| formula | symmetry | functional | surface energy [J/m²] | work function [eV] |
|---|---|---|---|---|
| La2Al3SiH2 | Imm2 | r2SCAN, for its lowest face | 0.84 | 3.86 |